{"compound": "acidic Ge–O hydrolysis (cluster: Ge(OH)2F-OGe(OH)3, model for: GeO2, etchant: aq. H3O⁺)", "system": "3 further explicit waters, etchant at 1 mol/L, associative path", "method": "r2SCAN-D4/SMD//B3LYP-D4", "remark": "this method missed its lab check; the change with temperature is unreliable; probably too high, as the hydronium must stay beside the bond", "common logarithm of the transition-state theory (TST) rate per bond per second in 1 molar etchant at 80 °C": 4.6, "common logarithm of the transition-state theory (TST) rate per bond per second in 1 molar etchant at 160 °C": 4.0}
{"compound": "aqueous cleavage of the In-O bond of In(OH)2(H2O)-OZn(OH)(H2O)2 (a cluster model of an oxide of In, Ga, Zn or Sn, such as IGZO or ITO) by HCl", "system": "3 further explicit waters, etchant at 1 mol/L, its parts already together, a path on which the metal first binds the new group", "method": "ωB97M-V/C-PCM//B3LYP-D4", "remark": "this method missed its lab check; the change with temperature is unreliable; the metal has fewer neighbors than in many solids, so may react far more easily than its film; the metal may hold too few waters; ωB97M-V's barriers on metals are below measured ones; forms with a further bridge, which can be much lower, were left out", "log10 of the pseudo-first-order Eyring rate constant per bond in s⁻¹ at 80 °C and 1 mol/L preassociated etchant": 7.6}
{"compound": "Ge–H bond cleavage by H2O in the Ge(GeH3)2(SiH3)–H cluster model of SiGe in aqueous solution", "system": "3 further explicit waters, in pure water, direct path with no adduct", "method": "LC-ωPBE-D3(BJ)/SMD//B3LYP-D4", "remark": "this method missed its lab check; the change with temperature is unreliable; ωB97M-V's barriers for Ge and SiGe are far above those from measured etch rates", "log10 of the per-bond transition state theory rate in s⁻¹ at 80 °C in pure H2O": -17.8, "log10 of the per-bond transition state theory rate in s⁻¹ at 160 °C in pure H2O": -13.8}
{"compound": "the aqueous cleavage of the Ge-S bond of Ge(OH)3-SGeH3 (a cluster model of sulfur-passivated germanium) by water", "system": "3 further explicit waters, in pure water, associative path", "method": "LC-ωPBE-D3(BJ)/SMD//B3LYP-D4", "remark": "this method missed its lab check; the change with temperature is unreliable", "log10 of the per-bond transition state theory rate in s⁻¹ at 80 °C in pure H2O": -2.6, "log10 of the per-bond transition state theory rate in s⁻¹ at 160 °C in pure H2O": -1.7}
{"compound": "reaction Si(SiH3)2(OH)-SiH3 + F⁻ (Si-Si cleavage, aqueous, Si cluster model)", "system": "3 further explicit waters, etchant at 1 mol/L, associative path", "method": "r2SCAN-D4/SMD//B3LYP-D4", "remark": "this method missed its lab check; the change with temperature is unreliable", "common logarithm of the transition-state theory (TST) rate per bond per second in 1 molar etchant at 80 °C": 0.8}
{"compound": "Si(NH2)3-NH2 + H2SO4 reaction in water (Si–N bond breaking, silicon nitride cluster model)", "system": "3 further explicit waters, etchant at 1 mol/L, its parts already together, associative path", "method": "LC-ωPBE-D3(BJ)/SMD//B3LYP-D4", "remark": "this method missed its lab check; the change with temperature is unreliable; ωB97M-V's Si-N barriers are far below those from measured etch rates", "log10 of the pseudo-first-order Eyring rate constant per bond in s⁻¹ at 80 °C and 1 mol/L preassociated etchant": 5.9, "log10 of the pseudo-first-order Eyring rate constant per bond in s⁻¹ at 160 °C and 1 mol/L preassociated etchant": 7.5}
{"compound": "the aqueous cleavage of the Si-O bond of Si(OH)F2-OSiH3 (a cluster model of SiO2) by HF2⁻ with NH4⁺", "system": "3 further explicit waters, etchant at 1 mol/L, its parts already together, associative path", "method": "PBE0-D3(BJ)/SMD//B3LYP-D4", "remark": "this method missed its lab check; the change with temperature is unreliable", "log10 of the pseudo-first-order Eyring rate constant per bond in s⁻¹ at 80 °C and 1 mol/L preassociated etchant": 4.8}
{"compound": "HCl-induced Sn–N bond rupture in the oxidized tin nitride surface model Sn(OH)3-NHSn(OH)3 under aqueous conditions", "system": "3 further explicit waters, etchant at 1 mol/L, its parts already together, a path on which the metal first binds the new group", "method": "r2SCAN-D4/SMD//B3LYP-D4", "remark": "this method missed its lab check; the change with temperature is unreliable; the metal has fewer neighbors than in many solids, so may react far more easily than its film; the metal may hold too few waters; ωB97M-V's barriers on metals are below measured ones; forms with a further bridge, which can be much lower, were left out", "log10 of the pseudo-first-order Eyring rate constant per bond in s⁻¹ at 80 °C and 1 mol/L preassociated etchant": 4.8}